Calculations on rhombohedral Bi2Te3 (R-3m) with AM05+U+SOC yield a calculated E_LUMO − E_HOMO of 0.031 eV.
Calculations on antimony incorporated on the zirconium sublattice (Sb_Zr) in a sheet of ZrNbSe4 (1 in every 6 substituted) with HSE06 yield a work function φ of 5.29 eV.
Calculations on tetragonal Fe3Co5 (I4/mmm) with AM05 yield a near-Fermi-level density of states (DOS, window half-width ≈ 0.4 eV) of 1.296 states/eV per atom, a spin polarisation in the vicinity of the Fermi level of -31.74 % and a largest local magnetic moment (spin contribution) of 2.499 μB.
Calculations on tetragonal Cd2OTe (I-42d) with r2SCAN yield an average volume per atom of 23.8 Å^3/atom.
With LDA, we obtain for monoclinic Li5AgV2S6Se2 (Cm) an enthalpy of formation of -0.98 eV atom⁻¹.
With HSE06, we obtain for a neutral sulfur-site vacancy (V_S) (site 3 of 4) in hexagonal ZrTaMo2S8 (P-6m2) (calculated in a cell of 36 atoms) (remark: doubtful: the cells may differ in a second way, such as a distortion that only some of them made, so their differences needn't come from the stated change) a near-Fermi-level density of states (DOS, window half-width ≈ 0.4 eV) of 0.221 states/eV per atom.
With PBEsol, we obtain for Ge substituting for N in ZnCN2 (C2) (1 in 16) a total spin magnetic moment of the cell of 1 μB and a largest local magnetic moment (spin contribution) of 0.103 μB.
Calculations on orthorhombic TaRhZn2 (Cmm2) with HSE12 yield a calculated band-gap energy of 0.00 eV.